First-principles data

formula	symmetry	case	functional	remark	result
GeSnSe4	-	sheet, +2.4% biaxial strain in its plane	PET-OMAD-S (machine-learned potential)	without LO-TO splitting	highest zone-center phonon frequency 263 cm⁻¹
rhombohedral Zn2MgO3	R3, rhombohedral	-	PBEsol	-	lowest optical phonon at the zone centre (negative if imaginary) 104.9 cm⁻¹; mean electronic relative permittivity 4.140; long-wavelength refractive index (mean over directions) 2.035